First-principles data

Formula; System; Theory; Remark; E_f(q = +2, EF = E_VBM) [eV]; E_f(q = +1, EF = E_VBM) [eV]; E_f(q = 0, EF = E_VBM) [eV]
CaFe2O4-type strontium yttrium oxide; V_{O} defect, 4c site (0.49, 0.25, 0.28), most favorable growth conditions for this defect; r2SCAN with HSE06 band edges; further charges may be stable; -6.17; -3.16; 1.13